| compound | space group | system | method | remark | result |
|---|---|---|---|---|---|
| SnPtS4 | C2/m, monoclinic | +1.5% biaxial strain in the (001) plane | optB88-vdW | doubtful | hole effective mass mh* harmonically averaged over directions 0.596 m_0 |
| YTeCl | P6_3mc, hexagonal | - | PW91 | - | hole effective mass mh* harmonically averaged over directions 0.841 m_0 |
| Ag2GaAlO4 | C2/m, monoclinic | at 10 GPa | PBE+D3(BJ) | - | hole effective mass mh* harmonically averaged over directions 1.107 m_0 |
| Zn2SO | Cm, monoclinic | - | WC | - | hole effective mass mh* harmonically averaged over directions 0.429 m_0 |
| Zn2SnHfO6 | R3 | - | DFT (PBEsol) | doubtful | hole effective mass mh* harmonically averaged over directions 3.944 m_0 |
| ordered Mo0.5W0.5S2 | C2/m, monoclinic | -1% biaxial strain in the (100) plane | PBE+D3(BJ) | - | hole effective mass mh* harmonically averaged over directions 0.736 m_0; E_strained − E_unstrained 3.447 meV per atom; avg. in-plane stress (+ = tension) -3.036 GPa |
| Al4B3P7 | Cm, monoclinic | +0.5% biaxial strain in the (001) plane | PBE+D3 | doubtful | hole effective mass mh* harmonically averaged over directions 0.348 m_0 |
| MgLaLuO4 | I4mm, tetragonal | at 12 GPa | DFT (r2SCAN) | doubtful | hole effective mass mh* harmonically averaged over directions 2.422 m_0 |